{"formula": "rhombohedral Al1 Bi1 O3", "sg": "R3m", "case": "-1.5% biaxial strain in the (0001) plane", "xc": "GGA-PBEsol", "electron effective mass [m₀]": 0.29}
{"formula": "FeSnP2O8", "sg": "P21/m", "xc": "r2SCAN meta-GGA", "largest local magnetic moment (spin contribution) [μB]": 3.680}
{"formula": "orthorhombic Mg2 Pb1 Se1 Te2", "sg": "Imm2", "xc": "DFT-LDA", "computed direct gap Eg,dir [eV]": 1.498}
{"formula": "trigonal B1 Ga2 In1 N4", "sg": "P3m1", "case": "at 8 GPa", "xc": "rev-vdW-DF2", "directional harmonic mean hole mass ⟨1/mh*⟩⁻¹ [m₀]": 0.536}